{"formula": "W3GeSi5", "sg": "Imm2", "case": "-0.8% biaxial strain in the (001) plane", "xc": "WC", "remark": "doubtful", "density of states within about 0.2 eV of the Fermi level [states/eV per atom]": 0.111}
{"formula": "C1 Ge1 Si2", "sg": "P-4m2", "xc": "PW91", "density of states within about 0.2 eV of the Fermi level [states/eV per atom]": 0.216, "mean Fermi velocity [10⁵ m/s]": 5.016}
{"formula": "ordered Hf0.5Ti0.5N", "sg": "P4/mmm", "xc": "WC+SOC", "density of states within about 0.2 eV of the Fermi level [states/eV per atom]": 0.382, "mean Fermi velocity [10⁵ m/s]": 7.783}
{"formula": "SbO2F", "sg": "P4/mmm", "xc": "LDA (VWN)", "density of states within about 0.2 eV of the Fermi level [states/eV per atom]": 0.126}
{"formula": "Ca1 Cd1 Ge1", "sg": "P-62m", "xc": "revPBE", "density of states within about 0.2 eV of the Fermi level [states/eV per atom]": 0.082}
{"formula": "rock-salt cadmium telluride", "xc": "r²SCAN", "density of states within about 0.2 eV of the Fermi level [states/eV per atom]": 0.339, "mean Fermi velocity [10⁵ m/s]": 5.103}
{"formula": "Al2 O6 Pb1 Sn1", "sg": "R32", "case": "under an applied pressure of 7.5 GPa", "xc": "PBE", "remark": "doubtful", "density of states within about 0.2 eV of the Fermi level [states/eV per atom]": 0.119}
{"formula": "Al1 As1 B1 N1", "sg": "R3m", "case": "under an applied pressure of 2 GPa", "xc": "LDA", "density of states within about 0.2 eV of the Fermi level [states/eV per atom]": 0.147}
{"formula": "In2 Ni1", "sg": "Fm-3m", "xc": "AM05", "density of states within about 0.2 eV of the Fermi level [states/eV per atom]": 0.452, "mean Fermi velocity [10⁵ m/s]": 9.475, "shear modulus (Hill average) [GPa]": 37.94, "Young's modulus (Hill average) [GPa]": 99.82, "elastic constant C11 [GPa]": 150.9, "elastic constant C12 [GPa]": 59.72}
{"formula": "ZrTi2N2O", "sg": "I4mm", "case": "+1% biaxial strain in the (100) plane", "xc": "PBEsol", "density of states within about 0.2 eV of the Fermi level [states/eV per atom]": 0.522, "energy relative to the unstrained cell [meV/atom]": 2.622, "mean in-plane stress, positive in tension [GPa]": 4.012}
{"formula": "Ba2 Cu1 Hg1 O4", "sg": "P4/mmm", "case": "biaxially strained by +1.5% in the (001) plane", "xc": "LDA", "density of states within about 0.2 eV of the Fermi level [states/eV per atom]": 0.091, "energy relative to the unstrained cell [meV/atom]": 4.394, "mean in-plane stress, positive in tension [GPa]": 2.697}
{"formula": "PdAuAgBi", "sg": "R-3m", "case": "at 5 GPa", "xc": "r²SCAN", "density of states within about 0.2 eV of the Fermi level [states/eV per atom]": 0.282}
{"formula": "Mo3 N4 Nb1", "sg": "P-6m2", "case": "biaxially strained by -1% in the (10-10) plane", "xc": "r²SCAN", "density of states within about 0.2 eV of the Fermi level [states/eV per atom]": 0.325, "energy relative to the unstrained cell [meV/atom]": 4.998, "mean in-plane stress, positive in tension [GPa]": -7.741}
{"formula": "WIr2Al", "sg": "Fm-3m", "xc": "PBEsol", "density of states within about 0.2 eV of the Fermi level [states/eV per atom]": 1.359, "mean Fermi velocity [10⁵ m/s]": 2.653}
{"formula": "C1 Cu2", "sg": "Pnnm", "xc": "r²SCAN", "density of states within about 0.2 eV of the Fermi level [states/eV per atom]": 0.451}
{"formula": "Cd1 Hg2 Sn1 Te4", "sg": "Pmmm", "xc": "r2SCAN+rVV10", "density of states within about 0.2 eV of the Fermi level [states/eV per atom]": 0.310}